Calculated properties

SOGGA11 gives dizirconium carbide (Zr₂C) (#162) a heat of formation of -0.78 eV per atom.